AgZnInTe3 in C222_1; r2SCAN+rVV10; total magnetic moment per atom: 0.00 μB per atom
KSbP2S6 in P2_1; r²SCAN; total magnetic moment per atom: 0.00 μB per atom
Ba3SeO6 in R-3; r2SCAN+rVV10; total magnetic moment per atom: 0.00 μB per atom
GaGeO3 in P2_1/c; HSE; total magnetic moment per atom: 0.00 μB per atom
Zr2TiN2 in C2/m; r²SCAN; total magnetic moment per atom: 0.00 μB per atom
BaSrZrSnO6 in F-43m; r²SCAN; total magnetic moment per atom: 0.00 μB per atom
Ti2MnOs in Fm-3m; r²SCAN; total magnetic moment per atom: 0.17 μB per atom
CuCdVO4 in Cmcm; r2SCAN+rVV10; total magnetic moment per atom: 0.00 μB per atom
PtGe in P6_3/mmc; r²SCAN; total magnetic moment per atom: 0.00 μB per atom
YBO3 in P2_1/c; r2SCAN+rVV10; total magnetic moment per atom: 0.00 μB per atom
Sr2La2O5 in Cmcm; GGA-PBEsol; total magnetic moment per atom: 0.00 μB per atom
Ag8Zn3Sc4VF28 in P-1; r2SCANh (remark: the magnetic order is undecided); total magnetic moment per atom: 0.07 μB per atom
FeSb2 in Pnnm; r2SCAN+rVV10; total magnetic moment per atom: 0.00 μB per atom
Nb3Zn3N in Fd-3m; r²SCAN; total magnetic moment per atom: 0.00 μB per atom
zinc-blende ZnS in F-43m; HSE06+D3; total magnetic moment per atom: 0.00 μB per atom
CaBiS2F in P4/nmm; HSE06+D3; total magnetic moment per atom: 0.00 μB per atom